{"formula": "interstitial H in amorphous InGaZnO4 of low density (5.53 g/cm³)", "case": "168-atom sample no. 8, Fermi level at the conduction band minimum, against ½H2", "xc": "DD-PBE0", "remark": "a learned potential made the glass; not checked against measurements; includes a lasting rearrangement of the glass", "most-stable-site formation energy (charge -1, OH plus two adjacent trapped electrons) [eV]": -0.84}